We ran vdW-DF3-opt1 on a (0 1 0) slab of AlNi2P (P21/c) (8.2-Å-thick slab) (remark: doubtful: it includes the strain energy of another functional's geometry) and found that its surface energy σ is 1.74 J/m².
When a (010) film of Ga (about 12 Å thick, with indium in place of the outermost gallium) is calculated with vdW-DF-cx, the workfunction is 3.78 eV.
When a neutral Sr-on-Ti antisite in Sr2TiTaO6 (Fm-3m) (40-atom cell, from the pure elements) is calculated with r2SCAN+SOC, the formation enthalpy is 5.02 eV.
When a neutral V_{Al} center (site 3 of 3) in Al6PAs5 (P-4m2) (48-atom cell, chemical potentials of the pure elements) is calculated with PET-OMat-S (machine-learned potential) (remark: doubtful: the cell, or its vacuum, may be too small for this result), the formation enthalpy is 3.24 eV.
We ran GGA-PBEsol on a (1 0 0) slab of Mn2SrC2 (I4/mmm) (7.1-Å-thick slab) and found that its N(E) within ~0.2 eV of EF is 0.749 states/eV per atom, its spin polarisation in the vicinity of the Fermi level is -26.18 % and its largest local spin magnetic moment μ_spin is 1.417 μB.
We ran EAM (force field) on a (10-11) slab of Ni7W6 (R-3m) (12.1-Å-thick slab) and found that its surface energy σ is 2.70 J/m².
We ran r2SCAN+SOC on HfNb5Pd4Al6 (Amm2) and found that its calculated band gap Eg is 0.00 eV.
When CoZr3Ge2 (Pnma) is calculated with GGA-PBEsol, the mean atomic volume is 17.8 Å³/atom.